Formula  Case  Functional  Remark  E_seg,min (from a bulk Ru substitutional site, negative if bound) [eV]
Cl at the (11-23)[1-100] symmetric tilt grain boundary of hcp Ru  A = 0.83 nm² per solute  RPBE  the same calculation in r2SCAN missed its lab check  -2.00